First-principles data

KBa<sub>2</sub>Bi<sub>3</sub>O<sub>9</sub> [P-3m1, #164] by r2SCAN => crystal density 7.51 g/cm³, formation energy ΔE<sub>cp</sub> relative to the most competing phases -2 meV per atom, cohesive energy 4.26 eV per atom, electronic density of states at the Fermi level N(E<sub>F</sub>) 0.09 per eV per atom
CaCrO3 [Pnma] by HSE06 => volume per atom 10.4 Å3/atom